ωB97M-V/SMD//B3LYP-D4 predicts that Hf-O bond breaking by H₃PO₄(aq) in HfO₂ modeled as a Hf(OH)₃-OHf(OH)₃ cluster (no added explicit water, 1 mol L⁻¹ etchant, pathway initiated by coordination of the incoming group at the metal) (remark: this method missed its lab check; includes the metal's uptake of water; the metal may hold too few waters; forms with a further bridge, which can be much lower, were left out) has an electronic energy of the third intermediate relative to the separated reactants (with the bond whole and a new group other than water on the metal) of -127.0 kJ/mol, an electronic energy of the fourth transition state relative to the separated reactants (Hf-O forms) of -116.0 kJ/mol, an electronic energy of the fourth intermediate relative to the separated reactants (with the bond whole and a new group other than water on the metal) of -160.2 kJ/mol, an electronic energy of the fifth transition state relative to the separated reactants (Hf-O breaks) of -112.2 kJ/mol and an electronic energy of the product complex relative to the separated reactants of -110.9 kJ/mol. ωB97M-V/SMD//B3LYP-D4 gives the aqueous cleavage of the Si-N bond of Si(NH2)2(OH)-N(SiH3)2 (a cluster model of silicon nitride) by HF2⁻ with NH4⁺ (3 further explicit waters, etchant at 1 mol/L, its parts already together, associative path) (remark: this method missed its lab check) an electronic energy of the third intermediate relative to the separated reactants (adduct) of -144.1 kJ/mol, an electronic energy of the fourth transition state relative to the separated reactants (H transfer) of -86.5 kJ/mol, an electronic energy of the fourth intermediate relative to the separated reactants (adduct) of -99.2 kJ/mol, an electronic energy of the fifth transition state relative to the separated reactants (H transfer) of -60.6 kJ/mol, an electronic energy of the fifth intermediate relative to the separated reactants (adduct) of -82.1 kJ/mol and an electronic energy of the sixth transition state relative to the separated reactants (Si-N breaks) of -63.9 kJ/mol. ωB97M-V/SMD//B3LYP-D4 predicts that attack by H₂F₃⁻(aq) on the SiON model cluster Si(NH₂)₃-OSiH₃ with rupture of the Si–O bond (3 added explicit waters, c(etchant) = 1 mol/L, along the associative path) (remark: this method missed its lab check) has an electronic energy of the third intermediate relative to the separated reactants (adduct) of -138.3 kJ/mol, an electronic energy of the fourth transition state relative to the separated reactants (Si-O breaks and H transfer) of -103.8 kJ/mol and an electronic energy of the product complex relative to the separated reactants of -140.5 kJ/mol.